r2SCAN gives ScMnGe in P-62m a stabilisation energy of non-collinear magnetic order with respect to the lowest-energy collinear order of 0.0 meV per magnetic atom, an energy lowering due to spin noncollinearity with the structure frozen of 0.0 meV per magnetic atom, an energy lowering from the most stable planar or collinear to a non-coplanar spin structure of 0.0 meV per magnetic atom, an energy gain of the lowest magnetic state found (collinear or noncollinear) over the trial's own order of 0.0 meV per magnetic atom, a net magnetization per magnetic atom after relaxation of the spin directions of 0.00 μ_B and a μ₀M (noncollinearity allowed) of 0.00 T.
r²SCAN+U predicts that AgCr3O8 in C2/m has a stabilisation energy of non-collinear magnetic order with respect to the lowest-energy collinear order of 0.6 meV per magnetic atom, an energy lowering due to spin noncollinearity with the structure frozen of 0.0 meV per magnetic atom, an energy lowering from the most stable planar or collinear to a non-coplanar spin structure of 0.0 meV per magnetic atom, an energy gain of the lowest magnetic state found (collinear or noncollinear) over the trial's own order of 0.6 meV per magnetic atom, an angle between the closest noncollinear magnetic moments of 72 ° and a net magnetization per magnetic atom after relaxation of the spin directions of 0.00 μ_B.